DFT results

AlN(10-10) with one OH on each surface Al atom and one H on each surface N atom, Hf atom (bonded to 4 Cl, and to 2 O of the surface) of intact adsorbed HfCl4, coverage 1.08 per nm² by PBEsol ΔSCF on r²SCAN+rVV10 geometries (remark: its lab check passed, but had no case like this; the surface is metastable, as it has a lower form; its calibration, in a metal, may not carry over; less sure for a transition metal in a compound) => binding energy Eb of the hafnium 4f7/2 level with respect to the vacuum level of the surface without adsorbates (calibrated to one measured line) 21.48 eV
polar orthorhombic (Pca21) HfO2 with Al on 3.12% of the cation sites and Nb on 3.12% of the cation sites, stress-free, one quasi-random Hf30AlNbO64 cell, uniform polarization reversal with the polar and spacer layers swapping roles by DFT-r2SCAN (remark: the same calculation in r2SCAN+rVV10 missed its lab check; real films switch at far lower fields) => ideal coercive field from the steepest point of the switching energy profile, forward 16.6 MV/cm, intrinsic switching field from the maximum slope of the energy path, backward 16.3 MV/cm
germanium (space group No. 227), substitutional Bi on the Ge site at the (111) intrinsic stacking fault, charge 0, with its carrier, as in a heavily doped crystal by r²SCAN (VASP) => QTAIM charge of Bi in the site adjacent to the fault plane 0.1 e, closest bismuth–germanium contact at the position nearest the plane of the fault 2.706 angstrom, distance of the Bi atom from its nominal position when occupying the site nearest the fault plane 0.00 angstrom, bismuth Bader net charge away from the fault (bulk-like site) 0.0 e, smallest bismuth–germanium separation well away from the fault 2.697 angstrom, distance of the Bi atom from its ideal site in the bulk-like region far from the fault 0.00 angstrom
formation of Rh(CO)4 and H2 from RhH(CO)4 and a free H atom via gas-phase abstraction by ωB97X-D3(BJ) => entropy of the doublet transition state relative to the separated reactants at 298 K and 1 bar -80.9 J/(mol K), ΔZPVE from the separated reactants to the doublet TS -0.4 kJ/mol
one W adatom on 0.25 ML Cl/Ru(0001) by r²SCAN+rVV10 (remark: this method missed its lab check on metal adatoms; the slab's magnetism may be an artefact; the added element's arrangement is assumed; one such structure, met by chance) => Ead from the free atom, after surface incorporation or rearrangement -7.182 eV
gas-phase reaction Rh(acac)3 + H2 → RhH(acac)2 + Hacac, acac: acetylacetonato by PBE0-D3(BJ) => modulus of the imaginary harmonic frequency of the transition structure 358 cm^-1, H-H distance of the breaking bond at the TS 0.760 angstrom, length of the Rh-O bond being cleaved at the first-order saddle point 2.796 angstrom, dTS(O-H), forming bond 1.906 angstrom, dTS(Rh-H), forming bond 2.228 angstrom
amorphous TiO2 with 4.1 OH/nm², reaction O-H* + MoO2Cl2 → O-MoO2Cl* + HCl at a full inhibitor layer of aniline (bound by aniline + OH* → C6H6N* + H2O; 2.7 per nm²), 1.46 nm² cell, gas at 10 Pa by transition-state theory on HSE06-D3(BJ)//r²SCAN+rVV10 (remark: not checked against measurements; one patch of a glass that a learned potential made; with estimated vibrations) => log10 of net reaction events per site per second at 250 °C, disregarding competing reactions 4.2, log10 of net reaction events per site per second at 400 °C, disregarding competing reactions 4.2, log10 of net reaction events per site per second at 550 °C, disregarding competing reactions 4.1
α-cristobalite SiO2(101) with 4.9 single silanols per nm², band of the antisymmetric deformation of CH3 bonded to N (the higher in wavenumber of 2 such; 3 modes per cell) at the reacting site after the step O-Hf(C5H5)(NMe2)2* → O-HfH(C5H5)(NMe2)* + MeN=CH2 (earlier: HfCp(NMe2)3 binds at O-H and loses NMe2 as HNMe2), 1.6 nm² cell by rev-vdW-DF2 (remark: such values missed their lab check in r2SCAN+rVV10; the product may have lower forms) => intensity-weighted mean harmonic frequency 1444 cm^-1
slab of Si(001) with an otherwise unterminated 2×1 surface, loss peak (mostly the Ge-H stretch of GeH bonded to three Si) in the infrared difference spectrum (after less before, reacting groups only, field normal to the surface, 20 cm-1 line width) of the step Cl* + H* → HCl(g) (at neighbouring atoms of two dimers in one row (Ge-Cl and Ge-H)), 2.4 nm² cell by r²SCAN+rVV10 (remark: the product may have lower forms) => harmonic wavenumber 2107 cm^-1
CNH(ads) → NH(ads) + C(ads) on Si-terminated TaSi2(10-12) by harmonic transition-state theory on optB88-vdW//rev-vdW-DF2 (remark: the same calculation in rev-vdW-DF2 missed its lab check on barriers; the barrier may be far too high, as the path may not begin at the reactant's lowest pose) => decadic logarithm of the forward rate coefficient in s⁻¹ at 200 °C 2.2, decadic logarithm of the forward rate coefficient in s⁻¹ at 300 °C 4.2, decadic logarithm of the forward rate coefficient in s⁻¹ at 400 °C 5.6
N_O in low-density a-InGaZnO4 (5.24 g/cm³), mean over sites, Fermi level at the conduction band minimum, against ½N2 and ½O2 by DFT-r2SCAN (remark: a learned potential made the glass; not checked against measurements, and a related check on crystals missed) => formation energy in charge state +1 5.71 eV, formation energy in charge state -1 3.99 eV
interstitial O in the subsurface of Co/Si-terminated CoSi(100), 1.3 O atoms/nm², most stable site up to 2.15 Å deep by RPBE on rescaled rev-vdW-DF2 geometries (remark: the same calculation in rev-vdW-DF2 missed its lab check on pure metals) => energy referenced to oxygen adsorbed on the surface 2.93 eV
the aqueous cleavage of the Si-O bond of Si(OH)2(O⁻)-OSiH3 (a cluster model of SiO2 in an alkali) by acid hydrolysis with H3O⁺, 3 further explicit waters, etchant at 1 mol/L, associative path by ωB97M-V/C-PCM//B3LYP-D4 (remark: this method missed its lab check) => G_rel of the reactant complex (RC) at 25 °C, with the infinitely separated reactants set to zero -99.4 kJ/mol, activation free energy from the separated reactants to the first transition state (Si–O bond formation) at 25 °C -50.8 kJ/mol, ΔG of the first intermediate (adduct) vs. separated reactants at 25 °C -52.0 kJ/mol, G(INT2, adduct) − G(separated reactants) at 25 °C -16.6 kJ/mol, ΔGPC relative to isolated reactants (T = 25 °C) -78.7 kJ/mol
a free-standing (001) film of 6 cation layers cut from tetragonal (P42/nmc) HfO2, indexed on a 3.6 × 3.6 × 5.2 Å cell, with 1 × (O replaced by 2 Cl) on each face per 25 Å² cell by one-shot HSE06 on r²SCAN+rVV10 orbitals and geometries (remark: not checked against measurements; the film left that phase as it relaxed, and what it became depends on the search) => area-normalized excess energy ΔE/2A (average of both faces, relative to the crystal and free HCl and H2O at 0 K) 0.633 J m-2, E_rel w.r.t. bulk monoclinic P21/c, HCl(g) and H2O(g) at 0 K 322.8 meV per cation, substitution energy per O replaced with 2 Cl, relative to the clean slab, with HCl as reactant and H2O as by-product (negative if exothermic) -1.110 eV
Ru on Hf's site in a stack of amorphous HfO2 between Ru(0001) electrodes, 2.1 Å from the electrode's outer plane at interface 1, at a site bonded to 5 O + 3 Ru, 10.5×10¹³ per cm² by LAK (remark: one site in one model; includes another atom's leaving its site; includes a wider rearrangement of the stack; its own relaxation would lower it; far spins add noise; not checked against measurements) => formation energy at the electrode's Fermi level (against hcp Ru and hcp Hf) 5.91 eV
the gas-phase ion-pair formation e⁻ + tBuCOOH → CH3C(CH2)(CH3)C(O)OH⁺ (rearranged) + H⁻ + e⁻, parent molecule: pivalic acid by CCSD(T)//ωB97X-D3(BJ) (remark: not checked against measurements) => thermochemical threshold at 0 K 10.49 eV
a-GaZnO (Ga:Zn = 5:1), Ga atom (bonded to 5 O; 3.08 Å from the defect) at interstitial H (charge -1; as a hydroxyl; nearest metals Ga at 2.3 Å, Zn at 2.8 Å, Ga at 3.0 Å, Ga at 3.1 Å and Ga at 3.1 Å) by DFT-r2SCAN (remark: such values missed their lab check; a learned potential made the glass; metals trap two of the electrons, and in HSE06 such forms are almost never as stable as charge +1) => ⁷¹Ga quadrupole coupling constant (C_Q) 20.5 MHz, quadrupolar asymmetry parameter ηQ 0.77
HCOOH adsorbed on the clean Si-Co-Si-terminated CoSi2(111) surface, coverage 0.91 per nm², intact by r²SCAN+rVV10 (remark: at best metastable, as a reacted form is lower in r2SCAN+rVV10) => sum of the net atomic Bader charges over the adsorbate -0.19 e, Φ(with adsorbate) − Φ(without adsorbate) -0.94 eV
gas-phase reaction ZrCl3(iPr-amd) → ZrCl3 + iPr-amd, iPr-amd: N,N'-diisopropylacetamidinato by CCSD(T)//PBE0-D3(BJ) (remark: not checked against measurements) => reaction enthalpy for bond cleavage at 298 K 473.2 kJ/mol
bare NiAl (110) substrate, reacted InMe3 (split into C2H6In (on Al and Ni) and CH3 (on Al and Ni)), coverage 1.08 per nm² by r²SCAN on r²SCAN+rVV10 geometries (remark: other products may be lower) => work function Φ of the adsorbate/substrate system 4.38 eV
reaction Si2H6* → 2 SiH3* on Si-terminated hexagonal MoSi2(10-11) by rev-vdW-DF2 (remark: not checked against measurements) => reaction energy relative to isolated adsorbed species, without coadsorbate interactions -1.31 eV
β-Si3N4(0001) with 6.0 NH2 and 6.0 NH per nm², Mo atom (in F4H3MoN2; bonded to 4 F and N, and to N of the surface) of the adsorbed product of the step N-MoF5* + N2H4 → N-MoF4(NHNH2)* + HF (earlier: MoF6 binds at N-H and loses F as HF), coverage 0.67 per nm² by HSE06 ΔSCF on r²SCAN+rVV10 geometries (remark: not checked against measurements; the product may have lower forms; less sure, as electrons probably drifted into a level that the hole pulls down; functionals disagree widely; less sure for a transition metal in a compound) => molybdenum 3d5/2 core-electron binding energy shift (ΔCEBE) from Mo bonded to 6 F in gaseous MoF6 -8.86 eV
Ni11Zr9 (space group No. 87), r2SCAN structure by r²SCAN + SOC + Boltzmann transport with a constant mean free path (remark: not checked against measurements) => transverse Lorentz-force magnetoresistance Δρ/ρ (mean over three axes, B × MFP = 100 T nm) 4.5 %, transverse Lorentz-force magnetoresistance Δρ/ρ (mean over three axes, B × MFP = 1000 T nm) 120 %, three-axis-averaged longitudinal orbital magnetoresistance at Bλ = 100 T·nm 2.2 %, three-axis-averaged longitudinal orbital magnetoresistance at Bλ = 1000 T·nm 33 %
a-InZnO (In:Zn = 1:3), In atom (bonded to 4 O; to 5 O without the defect; 2.62 Å from the defect) at an O vacancy (charge +2; the missing O was bonded to 1 In and 3 Zn; nearest metals Zn at 1.9 Å, In at 2.6 Å, Zn at 2.7 Å, Zn at 2.7 Å and Zn at 3.1 Å) by LAK on r²SCAN geometries (remark: such values missed their lab check, which had only other elements; a learned potential made the glass) => ¹¹⁵In NQCC (C_Q) 247 MHz
gas-phase dissociative ionization e⁻ + MeOH → CH3 + OH⁺ + 2 e⁻, parent molecule: methanol by r²SCAN-D4//ωB97X-D3(BJ) => thermochemical threshold at 0 K 16.61 eV
SiCl4 on 4H-polytype SiC(000-1) whose top C atoms each carry one H, coverage 1.02 per nm², intact by RPA@PBEsol//r²SCAN+rVV10 (remark: not checked against measurements) => electronic adsorption energy ΔE_ads, exothermic negative -0.26 eV
zirconium (space group No. 194), substitutional Re solute on the Zr site at the (0001) deformation fault (I2) by PBEsol on r²SCAN geometries (remark: not checked against measurements; a lower structure may be missing; may be too low, as whole planes slid) => segregation energy at the site closest to the fault plane (negative = bound) -0.041 eV, E_seg at the most stable site near the fault, negative for binding -0.436 eV
isolated system of one neutral bromine atom and one neutral gold atom, lowest electronic state found, head-on collision, by centre-of-mass energy by scalar-relativistic PBE0 (remark: not checked against measurements) => closest-approach distance at 1 eV 1.853 angstrom, closest-approach distance at 3 eV 1.778 angstrom, closest-approach distance at 10 eV 1.626 angstrom, closest-approach distance at 30 eV 1.425 angstrom, closest-approach distance at 100 eV 1.172 angstrom, closest-approach distance at 300 eV 0.941 angstrom
polar orthorhombic (Pca21) ZrO2 with Gd on 12.5% of the cation sites and Ta on 12.5% of the cation sites, stress-free, one quasi-random Zr24Gd4Ta4O64 cell by DFT (LDA) (remark: not checked against measurements; uncertain, as one strain is very soft) => VRH bulk modulus 211 GPa, isotropic aggregate shear modulus, (GV + GR)/2 102 GPa
the gas-phase dissociative electron attachment e⁻ + CF3NO → CF2NO + F⁻, parent molecule: trifluoronitrosomethane by ωB97M-V//ωB97X-D3(BJ) (remark: not checked against measurements) => thermochemical threshold at 0 K 0.95 eV
trinickel aluminide (space group No. 221), Cl interstitial migration, at the highest saddle for diffusion in three dimensions, Cl next to 3 Ni and 1 Al by DFT-r2SCAN (remark: run without spin, though r2SCAN would give the crystal moments) => lower Cl vibrational frequency ħω normal to the jump path in a rigid host lattice 36 meV, higher vibrational energy ħω of Cl perpendicular to the migration path (host atoms fixed) 65 meV
an isolated pair of neutral Kr and Xe atoms, lowest electronic state found, spin-unrestricted by scalar-relativistic r²SCAN => ⟨S²⟩ value at R = 0.7 Å 2.00, ⟨S²⟩ value at R = 0.8 Å 2.00, ⟨S²⟩ value at R = 0.9 Å 2.00, ⟨S²⟩ value at R = 1 Å 2.00, ⟨S²⟩ value at R = 1.1 Å 2.00, ⟨S²⟩ value at R = 1.2 Å 2.00